Simulation summary

marcasite-type iron diselenide / DFT-r2SCAN / hole effective mass mh* harmonically averaged over directions 0.666 m₀
ordered W0.75Mo0.25Se2 (Imm2) / GFN1-xTB (tight binding) / hole effective mass mh* harmonically averaged over directions 1.143 m₀
cubic perovskite rubidium zinc fluoride, +2% isotropic strain within the (110) plane / PBE+D3 (remark: doubtful) / hole effective mass mh* harmonically averaged over directions 1.210 m₀
ScSbSe3, atomically thin sheet / PBEsol+SOC / hole effective mass mh* harmonically averaged over directions 0.378 m₀
ordered In0.125Ga0.375Al0.5N (Cm), uniaxially strained by +0.5% along [001] / DFT-r2SCAN / hole effective mass mh* harmonically averaged over directions 0.839 m₀ / ΔE vs. the undeformed cell 0.238 meV per atom / uniaxial stress σ (positive in tension) 1.483 GPa
CrMo3O12 (Pm), uniaxially strained by +0.5% along [010] / rVV10 / hole effective mass mh* harmonically averaged over directions 1.875 m₀ / ΔE vs. the undeformed cell 0.189 meV per atom / uniaxial stress σ (positive in tension) 0.928 GPa
CsRbTeI6 (F-43m) / DFT-PBE (remark: doubtful) / hole effective mass mh* harmonically averaged over directions 0.938 m₀
CdSnGe2O7 (C2), -0.8% isotropic strain within the (001) plane / DFT-PBEsol / hole effective mass mh* harmonically averaged over directions 2.416 m₀ / ΔE vs. the undeformed cell 0.892 meV per atom / average in-plane stress (tensile positive) -1.258 GPa
ordered Mg0.5Zn0.5Se (R3m) / DFT (LDA) / hole effective mass mh* harmonically averaged over directions 0.318 m₀ / arithmetic mean of the Voigt and Reuss shear moduli 17.59 GPa / aggregate Young's modulus Y (VRH) 48.30 GPa / single-crystal elastic constant C11 93.40 GPa / single-crystal elastic constant C12 50.01 GPa
ordered In0.5Al0.5Sb (P-4m2), uniaxially strained by -1% along [100] / DFT-PBEsol / hole effective mass mh* harmonically averaged over directions 0.080 m₀ / ΔE vs. the undeformed cell 0.669 meV per atom / uniaxial stress σ (positive in tension) -0.676 GPa
Zn6SeTe5 (P3m1), uniaxially strained by -2% along [1-100] / DFT-r2SCAN / hole effective mass mh* harmonically averaged over directions 0.291 m₀
alpha-cristobalite SiO2 (P41212), +2.4% uniaxial strain along [100], other dimensions held / DFT-PBEsol / hole effective mass mh* harmonically averaged over directions 1.708 m₀ / ΔE vs. the undeformed cell 1.043 meV per atom / uniaxial stress σ (positive in tension) 1.235 GPa
ordered ScGa0.5Al0.5O3 (Cm) / DFT-PBE (remark: doubtful) / hole effective mass mh* harmonically averaged over directions 1.813 m₀
gallium vanadate (Cmmm) / DFT-PBE / hole effective mass mh* harmonically averaged over directions 1.913 m₀
Zn2Ta2O7 (C2/m) / DFT-PBE (remark: doubtful) / hole effective mass mh* harmonically averaged over directions 4.492 m₀
bronze-phase titanium dioxide / AM05 / hole effective mass mh* harmonically averaged over directions 3.663 m₀ [measured: TiO2 (anatase, I41/amd): hole mass 0.8 m_e]
Cd3Pb3S5Se (P3m1) / DFT-r2SCAN / hole effective mass mh* harmonically averaged over directions 1.333 m₀
ordered Mg0.5Cd0.5Sn2O3 (P3m1) / revPBE / hole effective mass mh* harmonically averaged over directions 1.735 m₀
lithium gallate (Pna21) / DFT-PBEsol / hole effective mass mh* harmonically averaged over directions 1.062 m₀
CsSb2Se4 (P-1), +2% isotropic strain within the (001) plane / DFT-PBEsol / hole effective mass mh* harmonically averaged over directions 0.623 m₀ / ΔE vs. the undeformed cell 2.591 meV per atom / average in-plane stress (tensile positive) 0.708 GPa
titanium orthosilicate (P2) / DFT-PBEsol (remark: doubtful) / hole effective mass mh* harmonically averaged over directions 2.165 m₀
YSc2GaN4 (C2/m), uniaxially strained by -3.6% along [001] / DFT-r2SCAN / hole effective mass mh* harmonically averaged over directions 0.321 m₀
Sr2HfTiO6 (P4/mmm), -1% uniaxial strain along [100] / DFT-PBEsol (remark: doubtful) / hole effective mass mh* harmonically averaged over directions 1.219 m₀
K2SnSe3 (P-1) / DFT-PBE / hole effective mass mh* harmonically averaged over directions 0.820 m₀